dissociative electron capture by gaseous ClNO to give NO + Cl⁻ by CCSD(T)//ωB97X-D3(BJ) (remark: not checked against measurements) => thermodynamic threshold (T = 0 K) -1.99 eV
elementary step HN(CH₃)₂* + * → CH₃NHCH₂* + H* on Ir(111) by rev-vdW-DF2 (remark: not checked against measurements) => reaction energy at infinite separation of the adsorbed species -0.26 eV
clean (111) surface of copper, bis(cyclopentadienyl)ruthenium adsorbed on a full inhibitor layer of 3-hexyne (bound by hexyne → C6H9* + ½ H2; 2.7 per nm²), supercell area of 1.48 nm² by r2SCAN+rVV10 => minimum Ru(molecule)–H(inhibitor) distance 2.94 Å, height of the precursor Ru atom above the topmost heavy atom of the undisturbed layer 2.3 Å, net Bader charge of the adsorbed molecule 0.02 e
a-HfO₂/a-InGaZnO₄ stack, model's 3 O atoms bonded to two In and one Zn in the amorphous InGaZnO4 in a stack by PBEsol on HSE06 geometries (remark: atoms' shifts narrowly missed their lab check; one small model of the interface) => average initial-state O 1s core-level shift relative to the mean binding energy inside the amorphous InGaZnO₄ -0.50 eV, minimum initial-state ΔBE(O 1s) vs. mean line in the a-InGaZnO₄ interior -0.62 eV, maximum initial-state O 1s XPS chemical shift, measured from the mean peak position inside the amorphous InGaZnO₄ -0.44 eV
a-GaZnO (Ga:Zn = 2:1), Ga atom (bonded to 4 O; to 5 O without the defect; 2.34 Å from the defect) at an O vacancy holding two H (charge +2; as one H on metal and a hydroxyl; the missing O was bonded to 3 Ga; nearest metals Ga at 1.6 Å, Ga at 2.0 Å, Ga at 2.3 Å, Zn at 3.1 Å and Ga at 3.2 Å) by LAK on r2SCAN geometries (remark: such values missed their lab check; a learned potential made the glass) => ⁷¹Ga QCC (C_Q) -19.3 MHz
B-substituted Si₃Ge (P-4m2, 2.08% of Si atoms replaced, dopant density 7.5×10²⁰ cm⁻³), ordered alloy, periodic array of neutral dopants, site beside 4 Si, at the undoped r2SCAN lattice, site symmetry -42m, no spin-orbit coupling by TASK on r2SCAN geometries (remark: the same calculation in HSE06 missed its lab check; another form is close in energy, and other methods may prefer it) => hole optical effective mass 0.316 m0, unscreened free-carrier plasma energy 1.81 eV
interstitial O in a non-crystalline In-Ga-Zn mixed oxide (In:Ga:Zn = 2:1:2 by moles of metal), peroxide site, bond lengths at q = 0: O(1)–Ga 2.05 Å, O(1)–In 2.24 Å, O(2)–Ga 1.91 Å, O(2)–In 2.21 Å by HISS (remark: a learned potential made the glass; not checked against measurements, and a related check on crystals missed; one site in one model) => (0/-2) transition level below the conduction band 1.18 eV, (0/-2) transition level above the valence band 2.14 eV
amorphous Si₃N₄ surface with 4.3 NH₂ nm⁻² and 4.3 NH nm⁻², reaction N-H* + Hf(NO3)4 → N-Hf(NO3)3* + HNO3 at a full inhibitor layer of acetylacetone (enol) (bound by Hacac + NH2* → C5H7O2* + NH3; 3.4 per nm²), in-plane cell area 1.16 nm², pressure of the gas 10 Pa by transition-state theory on ωB97M-V//r2SCAN+rVV10 (remark: not checked against measurements; from a constrained structure, not a true saddle; its edge-sharing tetrahedra may be unusually reactive; one patch of a glass that a learned potential made; the slab has a lower form; with estimated vibrations) => log10(k/s⁻¹) from the adsorbed state at 250 °C -34.7
Ga₂O₃ (amorphous), O atom (bonded to 3 Ga; 2.68 Å from the defect) at an O vacancy holding two H (charge 0; as two H on metals; the missing O was bonded to 3 Ga; nearest metals Ga at 1.7 Å, Ga at 1.9 Å, Ga at 2.1 Å, Ga at 2.9 Å and Ga at 3.2 Å) by HSE06 on r2SCAN geometries (remark: such values missed their lab check; a learned potential made the glass) => ¹⁷O quadrupole coupling constant (C_Q) 5.85 MHz
gas-phase reaction TiCl3(OPh) → TiCl3 + OPh by ωB97M(2)//PBE0-D3(BJ) (remark: not checked against measurements) => bond dissociation enthalpy, ΔH_298 328.9 kJ mol⁻¹
W (Im-3m), Y on W's site at the coherent twin boundary on (112) by PBEsol on r2SCAN geometries (remark: not checked against measurements; the reference site may not be converged) => segregation energy at the site closest to the fault plane (negative = bound) -0.175 eV, ΔE_seg (most favorable site near the fault, negative = segregation favored) -0.232 eV
OH-terminated amorphous Al₂O₃ (restructured, HF uptake of 5.4 molecules nm⁻²), cell area 1.11 nm² by HSE06//r2SCAN+rVV10 (remark: a rebuilt layer, which a real surface needn't reach; one patch of a glass that a learned potential made) => shift of the vacuum level from the unmodified surface, relative to the potential deep in the slab 0.52 eV